Calculated properties

- MoO2Cl2 on Mo(110) with 8.0 preadsorbed Cl atoms per nm², slab area 1.12 × 10⁻¹⁴ cm² per cell: rev-vdW-DF2 (remark: this method missed its lab check on clean surfaces; the layer rearranges into a higher form than its reference, and a lower one may exist; it may split as it lands) change in E_ads with respect to the pristine surface (positive = less strongly bound) 3.47 eV
- CO2 on CO/Ru(0001) at a precoverage of 9.8 CO/nm², slab area 1.02 × 10⁻¹⁴ cm² per cell: RPBE//rev-vdW-DF2 (remark: the same calculation in rev-vdW-DF2 missed its lab check on clean surfaces; it binds differently on the clean surface) change in E_ads with respect to the pristine surface (positive = less strongly bound) -0.10 eV